Formula  Space group  System  Functional  Remark  Substitution energy E_sub [eV]
Li2ClBr  P4/mmm  Mg substituting for Li (next to 2 Br and 4 Cl), 1 in 16  GGA-PBE  -  2.75
ordered Ge1.5Si1.5N4  R3  Sb_{Ge} center, substituted fraction x = 1/6  PW91  doubtful: it includes the strain energy of another functional's geometry  3.43
Ge2SbGaTe5  P3m1  Cd_{Ga} center, substituted fraction x = 1/4  rev-vdW-DF2  -  -0.03
cubic Laves phase ZrMo2  -  Sc_{Zr} center, substituted fraction x = 1/8  LDA  doubtful: it includes the strain energy of another functional's geometry  0.32
CaFeP2O7  P-1  As_{P} center (site 1 of 2), substituted fraction x = 1/8  GGA-PBEsol  doubtful  4.01
CaPd5  P6/mmm  Sr substituting for Ca, 1 in 6  PET-OMAD-S (machine-learned potential)  -  0.02
cubic CaF2  -  O_{F} center, substituted fraction x = 1/32  PBE+D3  doubtful: it includes the strain energy of another functional's geometry  4.56
RbAu4In2  I4/mcm  Sr_{Rb} center, substituted fraction x = 1/4  GGA-PBE  doubtful: it includes the strain energy of another functional's geometry  -1.15
Al2B3P5  Cm  Si substituting for B (site 3 of 3), 1 in 9  SevenNet-l3i5+D3(BJ) (machine-learned potential)  -  -0.15
alpha-cristobalite SiO2  P4_12_12  Ge_{Si} center, substituted fraction x = 1/8  LDA  doubtful  3.78
TiNb3Al2C2  P3m1  N_{C} center (next to 6 Nb), substituted fraction x = 1/8  PET-OMAD-S (machine-learned potential)  -  -1.05
Li2Sr  Fd-3m  La_{Sr} center, substituted fraction x = 1/16  PET-OMAD-S (machine-learned potential)  -  0.77
Ir2SbAsS2  P21  Sn substituting for Sb, 1 in 4  PET-OMat-S (machine-learned potential)  -  0.46
ordered Sn0.25Si0.25Ge0.5  P3m1  Bi_{Sn} center (site 3 of 3), substituted fraction x = 1/9  GGA-PBEsol  -  0.96
ordered Sc0.75In0.25N  R-3m  Zn_{In} center, substituted fraction x = 1/4  GGA-PBEsol  -  0.88
MgZn7O8  P3m1  F substituting for O (site 7 of 8), 1 in 24  GGA-PBEsol  -  0.24